Calculated properties

According to DFT-r2SCAN, the (100) facet of ScCaS2F in P4/nmm (outermost layer ScCaS2F, subsurface ScCaS2F) has a surface energy σ of 0.50 J/m^2.
At the r²SCAN+rVV10 level, the (010) facet of BiHSe2O6 in Cmc2_1 (outermost layer O, subsurface H) shows a surface energy σ of 0.34 J/m^2.
According to DFT-r2SCAN, the (100) facet of AlNi2La2 in C2/c (outermost layer La, subsurface Ni) has a surface energy σ of 0.86 J/m^2.
At the DFT-r2SCAN level, the (0001) facet of V2TiBaO8 in P-3m1 (outermost layer a half-occupied layer of Ba, subsurface O) shows a surface energy σ of 0.56 J/m^2.